First-principles data

Formula & Space group & Theory & Remark & Result \\
\hline
Ca2HgO3 & P-3m1 & PBEsol & doubtful: the cell is unstable against strain in DFT & elastic constant C11 183.4 GPa; elastic constant C12 99.65 GPa; elastic constant C13 82.48 GPa; elastic constant C33 179.5 GPa; elastic constant C44 -38.12 GPa \\
Cr2FeGaN & P4/mmm & r2SCAN & doubtful & elastic constant C44 36.42 GPa; m_L (most magnetic element) 0.060 Bohr magnetons; VRH Poisson's ratio 0.255; longitudinal wave speed c_L in a polycrystal 5.112 km/s; polycrystalline shear wave velocity 2.933 km/s; elastic Debye temperature θ_D 425.4 K \\